compound	system	method	remark	Rh-C distance in the transition state (breaking bond) [Å]	magnitude of the transition state's imaginary frequency (rigid slab) [cm-1]	net Bader charge on the adsorbate in the transition state [e]	zero-point correction to the forward barrier [eV]
reaction Rh(acac)(cod)* → Rh(acac)* + cod* on Rh(211) precovered with 4.5 Si per nm²	1.78 nm² cell, acac: acetylacetonate, cod: 1,5-cyclooctadiene	rev-vdW-DF2	DFT didn't follow the whole path	2.84	71	-1.30	-0.07